Computed values

In3 O2 Y6 (I4/mmm, #139), (101) surface plane, 9.1 Å film; r2SCAN; surface energy 1.04 J/m²
CaScTiPt2 (I-4m2), (100) surface, 13.1 Å film; r2SCAN; surface energy 1.39 J/m²
Ag1 Al1 (Fd-3m, #227), (001) surface plane, 6.0 Å film; r2SCAN+D4; surface energy 1.25 J/m²
SrTiO3 (STO) (P21/m, #11), (010) surface plane, 3.8 Å film; WC (remark: doubtful: it includes the strain energy of another functional's geometry); surface energy 0.81 J/m²